Calculations on the reaction NH2* + pyrrole → NC4H4* + NH3 on a-Si3N4 with an areal density of 4.3 per nm² for NH2 and 4.3 per nm² for NH (supercell area of 1.16 nm²) with r2SCAN+rVV10 (remark: its edge-sharing tetrahedra may be unusually reactive; one patch of a glass that a learned potential made; the slab has a lower form) yield a product-state length of the newly formed Si–N bond of 1.78 Å.